First-principles data

Q: What does r2SCAN+rVV10 give for Sc3Pt2 (space group P4/mbm)?
A: The plasma frequency along the a axis is 2.48 eV, the plasma energy along the b direction is 2.48 eV, the ωp,c is 3.35 eV and the largest plasma energy ħω_p along any direction is 3.35 eV.

Q: What does r2SCAN+rVV10 give for orthorhombic Ta2SnSe4 (space group Imm2)?
A: The plasma frequency along the a axis is 2.87 eV, the plasma energy along the b direction is 1.11 eV, the ωp,c is 1.81 eV and the largest plasma energy ħω_p along any direction is 2.87 eV.